Simulation summary

Crystal & Symmetry & Theory & Formation energy from the elements [eV/atom] \\
\hline
La₉AlGe₃S₂₁ & R3 & r2SCAN & -1.92 \\
Sr₈Ga₃N₈ & C2/m & r2SCAN & -0.76 \\
Sc₅Ir₄Zn & P4/mmm & r2SCAN & -1.00 \\
LaCu₂Sn₂ & P2₁/m & r2SCAN & -0.50 \\
CeNbO₄I & C2/m & r2SCAN & -2.82 \\
MoNiIr₂ & I4/mmm & r2SCAN & -0.22 \\
Ba₂Rh₄Sb₃As & P4̄m2 & r2SCAN & -0.78 \\
Fr₂CaAt₄ & I4/mmm & r²SCAN+rVV10 & -1.55 \\
CuAm₂(SO₄)₂(TeO₃)₂ & P1̄ & r²SCAN+U & -1.92 \\
LiGaPaBr₆ & P3̄1c & r²SCAN+rVV10 & -1.43 \\
Cs₂KIrI₆ & Fm3̄m & r²SCAN+rVV10 & -1.08 \\
La₂OS₂ & Ibam & r2SCAN & -2.97 \\
Ga₁₃Al₃ & P1 & r2SCAN & 0.09 \\
MgTi5Mn4 & P4/mmm & r2SCAN & -0.07 \\
K2Po & Fm-3m & r²SCAN+rVV10 & -1.06 \\
Rb₃V₂Cl₉ & P6₃/mmc & r²SCAN+U+rVV10 & -1.89 \\